Compound  Space group  Case  Method  Result
KSc<sub>2</sub>NbO<sub>6</sub>  C2/m  at the lattice parameters of KY<sub>2</sub>NbO<sub>6</sub>  DFT-PBEsol  lowest zone-center optical phonon frequency (negative if imaginary) -108.9 cm^-1; ⟨ε<sub>∞</sub>⟩ 4.478; polarization-averaged long-wavelength refractive index 2.116
Ir<sub>2</sub>Ni  P-3m1  [11-20] axis strained uniaxially by -1%  DFT-HSE06  lowest zone-center optical phonon frequency (negative if imaginary) 94.46 cm^-1
PdSi<sub>2</sub>  I4/mcm  at the lattice parameters of CoSi<sub>2</sub>  DFT-PBEsol  lowest zone-center optical phonon frequency (negative if imaginary) -75.06 cm^-1
BeCd3S4  P-43m  +1% biaxial strain in the (001) plane  DFT-PBEsol  lowest zone-center optical phonon frequency (negative if imaginary) 53.94 cm^-1; ⟨ε<sub>∞</sub>⟩ 6.148; polarization-averaged long-wavelength refractive index 2.479; birefringence (n<sub>e</sub> − n<sub>o</sub>) -0.015